{"compound": "Mg2Hg3Se5", "space_group": "I-4m2", "method": "PET-MAD-S 1.6 (machine-learned potential)", "B_0 [GPa]": 47}
{"compound": "AlIrZr", "space_group": "P-62m", "method": "SevenNet-l3i5 (machine-learned potential)", "B_0 [GPa]": 145}
{"compound": "AlIr6Zn5", "space_group": "Immm", "method": "DFT (PBEsol)", "B_0 [GPa]": 239}
{"compound": "Zn3Hg2SeTe4", "space_group": "R3m", "method": "Stillinger-Weber (force field)", "B_0 [GPa]": 49}
{"compound": "HfO6SiZn2", "space_group": "R3", "method": "r2SCAN meta-GGA", "remark": "doubtful: two programs disagree under PBEsol", "B_0 [GPa]": 230}
{"compound": "BeCdSnO4", "space_group": "P-42c", "method": "MACE-MPA-0 (machine-learned potential)", "B_0 [GPa]": 83}
{"compound": "BaGeHgSr", "space_group": "P-43m", "method": "SevenNet-l3i5 (machine-learned potential)", "B_0 [GPa]": 27}
{"compound": "Cu2Cr3VS8", "space_group": "R-3m", "method": "r2SCAN meta-GGA", "B_0 [GPa]": 98}
{"compound": "S2Ta", "space_group": "R-3m", "method": "rVV10", "B_0 [GPa]": 49}
{"compound": "AgInZr", "space_group": "P-62m", "method": "PET-MAD-S 1.6 (machine-learned potential)", "B_0 [GPa]": 94}
{"compound": "BaPbHgO2I2", "space_group": "Cm", "method": "r2SCAN meta-GGA", "B_0 [GPa]": 29}
{"compound": "Co5CuIn6", "space_group": "Cmmm", "method": "DFT (PBEsol)", "B_0 [GPa]": 139}